First-principles data

compound; symmetry; case; method; remark; result
Nb₂O₂F₃; C2/c, monoclinic; N-for-O substitution (N_O), 1 in every 8 substituted; r²SCAN; -; energy of substitution 2.51 eV
In₄CuPd₂; R3̄m, rhombohedral; neutral vacancy on the In sublattice (V_In) (6-fold site), 28-site supercell, all Δμ = 0 relative to the elemental phases; LDA; doubtful: it includes the strain energy of another functional's geometry; defect formation energy 2.48 eV
WNb₂Si₂; P4/mbm, tetragonal; (100) slab, 13.1 Å thick; MS-PBEl; doubtful: it includes the strain energy of another functional's geometry; γ_surf 2.45 J/m2
CuPt₂; Cmcm, orthorhombic; -; PBEsol; -; formation enthalpy -0.10 eV per atom
In2Al3As3Sb2; Imm2; neutral Sb vacancy (next to 4 In), 50-atom cell, from the pure elements; SOGGA11; -; defect formation energy 0.03 eV
Pt6Pd2B; Fm-3m; -; HSE06; -; density of states N(E) averaged over approximately E_F ± 0.4 eV 0.982 states/eV per atom
Hf5SSe9; P1; -; r2SCAN+D3(BJ); -; "a-axis length 3.740 angstrom; b-axis lattice constant 6.178 angstrom; c-axis lattice parameter 16.24 angstrom"
BaPdN; P42/mmc; -; rev-vdW-DF2; -; density of states N(E) averaged over approximately E_F ± 0.4 eV 0.427 states/eV per atom
Pt4NiCu5; C2/m; (100) surface, 13.0 Å film; SevenNet-l3i5 (machine-learned potential); -; γ_surf 1.82 J/m2
AlAg₂Sc₂; Cmmm, orthorhombic; (110) slab, 8.4 Å thick; PET-OMAD-S (machine-learned potential); -; γ_surf 1.57 J/m2
AlCo₂Si₂; P3̄m1, trigonal; -; optB88-vdW; -; density of states N(E) averaged over approximately E_F ± 0.4 eV 0.326 states/eV per atom
CoAsO4; Imma; (110) surface, 10.0 Å film; r²SCAN; -; ionization potential (IP) 6.53 eV
Al2SiTe; I-42d; -; r²SCAN; -; "direction-averaged hole mass m_h (harmonic mean) 0.271 mₑ; Voigt–Reuss–Hill shear modulus 33.27 GPa; modulus of elasticity (Hill average) 83.94 GPa; C11 88.73 GPa; C12 43.18 GPa; C13 42.73 GPa"
In₄CuAg₃Te₈; P4̄, tetragonal; Zr-for-In substitution (Zr_In) (site 2 of 3), 1 in every 8 substituted; DSH; -; "calculated largest E_g near the Fermi energy 0.706 eV; calculated energy separation between the highest filled and lowest empty states 0.557 eV; total spin moment m_s of the cell 1 μ_B; largest local magnetic moment (spin contribution) 0.615 μ_B"
W₅V₃; P4/mmm, tetragonal; (110) slab, 10.9 Å thick; HISS; -; work function Φ 5.11 eV
Ga₅N₄As; R3m, rhombohedral; C-for-N substitution (C_N) (site 2 of 4), 1 in every 16 substituted; LDA; doubtful: it includes the strain energy of another functional's geometry; energy of substitution 1.80 eV
In₂AsSb; C2/m, monoclinic; (010) slab, 10.1 Å thick; r²SCAN; -; "nearest-neighbor distance averaged over all atoms 2.773 angstrom; slab thickness d between the centres of the outermost atoms 8.930 angstrom; minimum atomic pair distance r_min 2.657 angstrom"
Co₃Rh₃WTi; P4̄m2, tetragonal; neutral Rh-on-Ti antisite defect (Rh_Ti), 32-site supercell, all Δμ = 0 relative to the elemental phases; r2SCAN+rVV10; -; defect formation energy 3.43 eV
Au₄Pd₄Cr; I4/mmm, tetragonal; neutral Cr-on-Au antisite defect (Cr_Au), 27-site supercell, all Δμ = 0 relative to the elemental phases; PBEsol; not the ground state; defect formation energy 0.60 eV
Bi₂O₂S; Pnnm, orthorhombic; (001) slab, 9.5 Å thick; PBEsol; doubtful: this method may have relaxed the cell to another structure than the given one; CBM depth below vacuum 4.33 eV
Co3GaAl2; P4/mmm; Pb substituting for Ga, 1 in 4; MACE-MPA-0 (machine-learned potential); -; energy of substitution 2.95 eV
Mg2GaAl2InO8; Cm; -; HSE06; -; formation enthalpy -2.57 eV per atom
Au₇Pd₄; P1̄, triclinic; (010) slab, 9.7 Å thick; r²SCAN; -; "nearest-neighbor distance averaged over all atoms 2.763 angstrom; slab thickness d between the centres of the outermost atoms 8.954 angstrom; minimum atomic pair distance r_min 2.710 angstrom"
Pt₃Co₇Fe₄; P4mm, tetragonal; -; PET-OMat-S (machine-learned potential); -; bulk modulus 183 GPa
Sn₃AgNi₃; Cm, monoclinic; -; PBEsol; -; "density of states N(E) averaged over approximately E_F ± 0.2 eV 0.512 states/eV per atom; Voigt–Reuss–Hill shear modulus 39.48 GPa; modulus of elasticity (Hill average) 106.4 GPa; ν_H 0.347; longitudinal wave speed c_L in a polycrystal 4.327 km s⁻¹; v_t (polycrystal) 2.092 km s⁻¹"
Hf4NO; P-1; neutral B interstitial, 36-atom cell; PBEsol; -; density of states N(E) averaged over approximately E_F ± 0.4 eV 0.449 states/eV per atom
Al₅V₄; I4/mmm, tetragonal; (001) slab, 3.5 Å thick; PET-OMat-S (machine-learned potential); -; γ_surf 1.78 J/m2
Cd6SnO8; Fm-3m; neutral O vacancy (6-fold site), 30-atom cell; r²SCAN; -; "average outward relaxation of the first-neighbor shell around the defect -0.040 angstrom; displacement d_max of the most displaced host atom 0.042 angstrom"
Al₄Ga₃N₃As₄; Imm2, orthorhombic; -; HSE06; -; formation enthalpy -0.40 eV per atom
ZnMg₃O₄; Pm, monoclinic; -; rigid-ion Morse (force field); -; cell volume per atom 12.0 Å³ per atom
USi₃; Pm3̄m, cubic; -; r²SCAN; -; density of states N(E) averaged over approximately E_F ± 0.4 eV 0.743 states/eV per atom
NiO2; -; Cl substituting for O in a sheet, 1 in 24; HSE06; doubtful: it includes the strain energy of another functional's geometry; energy of substitution 0.65 eV